Calculated properties

| Compound | Space group | Case | Theory | Remark | Distance from the Au atom to its nearest neighbour, As (charge +1) [Å] | Displacement of the Au atom from the lattice site (charge +1) [Å] | Distance from the Au atom to its nearest neighbour, As (charge 0) [Å] | Displacement of the Au atom from the lattice site (charge 0) [Å] |
|---|---|---|---|---|---|---|---|---|
| cubic Al3InAs4 | No. 215 | substitutional Au on the In site (Au_In), atomically ordered alloy | r2SCAN meta-GGA | this charge state isn't settled | 2.49 | 0.15 | 2.53 | 0.00 |